Simulation summary

crystal; system; method; remark; result
O vacancy decorated with 2 H atoms near the amorphous La₂O₃/amorphous HfO₂ interface; 0.5 Å deep in a-HfO₂, measured from interface 1; HSE06; "one site in one model; a metastable level; its depth differs with its charge; this method missed its lab check"; +1/0 CTL referenced to the VBM of amorphous La₂O₃ 1.98 eV
O vacancy decorated with NH near the interface of amorphous La₂O₃ on amorphous SiO₂; 1.8 Å deep in a-La₂O₃, measured from interface 1; r2SCAN; "one site in one model; a metastable level in HSE06; the glass itself may hold the carrier; the passivant doesn't stay bonded at the defect; includes a wider rearrangement of the stack; an unsure charge correction; the same calculation in HSE06 missed its lab check"; +5/+4 CTL referenced to the VBM of amorphous La₂O₃ 0.95 eV